Computed values

Compound	System	Theory	Remark	Segregation energy ΔE_seg (zero for Y at the film centre, negative = more stable) [eV per Y]
slab model of the orthorhombic Pca21 HfO2 (001) surface (free-standing, 6 cation layers)	polar axis c, 1×2 cell, 2 OH⁻ on the positive face and 2 H⁺ on the negative face, doped with 1 Y for Hf plus 1 interstitial H per 52 Å² cell, dopants in the outermost cation layer at the negative face	LDA on r2SCAN+rVV10 geometries	the same calculation in r2SCAN+rVV10 missed its lab check; includes a rearrangement of a face with the dopants in the middle	-1.344
m-Hf0.5Zr0.5O2 (111) slab in vacuum (P21/c, 6 cation layers)	alternate hafnium and zirconium planes, bare faces, 2 yttrium in place of hafnium and 1 oxygen vacancy per 49 Å² cell, dopants in the first cation layer from the surface	one-shot HSE06 on r2SCAN+rVV10 orbitals and geometries	the same calculation in r2SCAN+rVV10 missed its lab check	-0.936